Computed values

Q: What does MS1 give for Al4Zr2TiO12 (space group R-3) (remark: doubtful: it includes the strain energy of another functional's geometry)?
A: The alloy formation enthalpy from the R-3 parent compounds Al4Ti3O12 and Al4Zr3O12 is 33.84 meV atom⁻¹.